transition-state theory on HSE06-D3(BJ)//r²SCAN+rVV10 gives the reaction AsHC(CH3)3* → AsH* + H* + CH2C(CH3)2(g) (β-hydride elimination; the group's β H atom goes to a surface Si atom that is two bonds from its site) at the two atoms of one dimer (Si-AsHC(CH3)3 and Si-H) on (001)-(2×1) surface of Si, clean away from the reaction site (2.36 nm² cell) (remark: not checked against measurements; a bare dimer is flat rather than buckled in some state) a log10 of the rate constant of crossing the barrier in s⁻¹ (400 °C) of 2.3, a log10 of the rate constant of crossing the barrier in s⁻¹ (600 °C) of 4.8, a log10 of the rate constant of crossing the barrier in s⁻¹ (800 °C) of 6.4 and a log10 of the rate constant of crossing the barrier in s⁻¹ (1000 °C) of 7.5.

transition-state theory on rev-vdW-DF2//r²SCAN+rVV10 predicts that the reaction O-H* + (O)2BCl* → (O)3B* + HCl (later ligand exchange; following O-H* + BCl3 → O-BCl2* + HCl and then O-H* + O-BCl2* → (O)2BCl* + HCl; the grafted B is bonded to two O of the surface) on non-crystalline SiO$_2$ with 4.1 surface OH per nm² (1.45 nm² cell) (remark: r2SCAN+rVV10 missed its lab check on barriers; may be largely strain; one patch of a glass that a learned potential made) has a log10 of the rate constant of crossing the barrier in s⁻¹ (from the start of the path, 100 °C) of -10.7, a log10 of the rate constant of crossing the barrier in s⁻¹ (from the start of the path, 200 °C) of -5.9, a log10 of the rate constant of crossing the barrier in s⁻¹ (from the start of the path, 300 °C) of -2.7 and a log10 of the rate constant of crossing the barrier in s⁻¹ (from the start of the path, 400 °C) of -0.5.

transition-state theory on HSE06-D3(BJ)//r²SCAN+rVV10 predicts that the reaction Ge2H6(g) + H* → GeH3* + GeH4(g) (exchange with a surface group; the molecule's Ge atom gives one of its own H atoms to the leaving group, and takes the surface's) at a surface Si atom on H-covered Si$_{0.5}$Ge$_{0.5}$(001)-(2×1) under −2.0% epitaxial strain, commensurate with Si (2.36 nm² cell) (remark: not checked against measurements; a lower path may exist; one random arrangement of the alloy) has a log10 of the rate constant of crossing the barrier in s⁻¹ (from the adsorbed state, 800 °C) of 4.7 and a log10 of the rate constant of crossing the barrier in s⁻¹ (from the adsorbed state, 1000 °C) of 6.1.